Calculated properties

[DFT-PBEsol] Ga₄CdMgO₈ (space group F-43m) (remark: doubtful): reciprocal of the direction-averaged inverse hole effective mass = 3.069 m₀
[DFT-PBE] Ga₃Se₂S (space group Cm): calculated VBM–CBM gap = 1.00 eV
[DFT-PBEsol] nickeline (nickel arsenide) (space group P6₃/mmc): near-Fermi-level density of states (DOS, window half-width ≈ 0.4 eV) = 0.596 states/eV per atom
[DFT-PBE] ScYN₂ (space group P4/mmm): a-axis lattice constant = 3.349 Å, unit cell dimension c = 4.722 Å, theoretical density = 5.076 g/cm^3, nearest-neighbor distance averaged over all atoms = 2.361 Å, closest atom–atom distance = 2.361 Å
[MACE-MPA-0 (machine-learned potential)] TiHf₂SiO₈ (space group Pm): V/N = 11.5 Å³ per atom
[DFT-r2SCAN] D03 trimanganese silicide: net magnetization = 1.72 μB/atom
[DFT (LDA)] ReWMoNbS₈ (space group Pmm2): near-Fermi-level density of states (DOS, window half-width ≈ 0.4 eV) = 0.382 states/eV per atom
[DFT-HSE06] Sb₂Se₂Te (space group R3m), freestanding sheet, 3-layer stack: calculated smallest valence-to-conduction band gap at the same k-point = 0.229 eV
[HSE06@PBE] zinc-blende SiGe(110) surface (space group F-43m), H-passivated thin film, t = 7.9 Å: electron affinity = 3.06 eV
[DFT-PBEsol] YInO₃ (yttrium indium oxide) (space group R3c): a-axis lattice constant = 5.635 Å, unit cell dimension c = 14.74 Å
[DFT-PBE] HfZrO₄ (HZO) (space group P-4m2), nitrogen substituting for oxygen (10-fold site), with 12.5% nitrogen: calculated widest DOS gap near the Fermi level EF = 1.622 eV, calculated HOMO-LUMO gap = 0.500 eV
[DFT-PBEsol] orthorhombic iron tetraboride(010) surface, 5.3 Å slab (remark: doubtful): γ_surf = 4.10 J m⁻²
[DFT (LDA)] SrCa3Zn2W2O12 (space group P1): E_f = -2.85 eV/atom
[DFT-PBE] Zn₂As₃I(001) surface (space group C2/c), 15.4 Å slab: γ_surf = 0.65 J m⁻²
[DFT-PBE] Ga2NAs (space group P3m1), C substituting for N, 25% C: a-axis lattice constant = 3.571 Å, unit cell dimension c = 6.231 Å, doped-site bond distance d_avg, averaged over the 4 nearest neighbours = 2.054 Å, change in average atomic volume = -1.084 %
[DFT-PBE] CoAl (cobalt aluminide) (space group P4/mmm), iron substituting for aluminum, -0.5% biaxial strain in the (001) plane, 1/16 doping: a-axis lattice constant = 2.837 Å, unit cell dimension c = 2.871 Å, doped-site bond distance d_avg, averaged over the 8 nearest neighbours = 2.454 Å, change in average atomic volume = 0.206 %
[DFT-PBE] α-quartz germanium dioxide(10-11) surface (space group P3₂21), 10.5 Å slab: electron affinity = 6.62 eV
[DFT-PBE] AlV(110) surface (space group P4/mmm), 3.8 Å slab: E_vac − EF = 4.28 eV
[DFT-r2SCAN] NaHFCl(11-20) surface (space group R3m), 6.1 Å slab: γ_surf = 0.16 J m⁻²
[DFT (LDA)] Mo₄Se₄TeS₃ (space group Cm), neutral selenium on the sulfur site (site 3 of 3), 24-site supercell, all Δμ = 0 relative to the elemental phases (remark: doubtful: it includes the strain energy of another functional's geometry): energy of formation = 0.84 eV
[DFT-PBEsol] Bi₂Cu₂BaO₈ (space group R-3): theoretical density = 7.138 g/cm^3, nearest-neighbor distance averaged over all atoms = 2.081 Å, a-axis lattice constant = 5.263 Å, unit cell dimension c = 23.58 Å, Cu–neighbour distance averaged over the 6 closest atoms = 2.009 Å
[MACE-MPA-0+D3(BJ) (machine-learned potential)] Hf₂CaBaO₆ (space group I-42m): V/N = 13.8 Å³ per atom
[revPBE] FeSe (iron selenide) (space group P4/nmm) (remark: doubtful): near-Fermi-level density of states (DOS, window half-width ≈ 0.2 eV) = 0.744 states/eV per atom, average Fermi velocity = 2.440 10⁵ m/s
[WC] Li4NiHg2Sn (space group R3m), Cu substituting for Ni, 1 in 4: near-Fermi-level density of states (DOS, window half-width ≈ 0.4 eV) = 0.331 states/eV per atom